Calculated properties

revTPSS predicts that InAl3O6 [R3] (+2% biaxial strain in the (0001) plane) has a calculated bandgap energy of 3.3 eV.

vdW-DF-cx gives ScZr$_{3}$ [Pm$\bar{3}$m] (under +2.25% shear between [110] and [001]) a calculated bandgap energy of 0.0 eV.

PBE gives Cs$_{2}$GeI$_{6}$Pb [Fm$\bar{3}$m] (+3% (001) biaxial strain) a calculated bandgap energy of 0.9 eV.

PW91 predicts that GaO$_{3}$Sc [R3c] (+2% (0001) biaxial strain) has a calculated bandgap energy of 3.2 eV.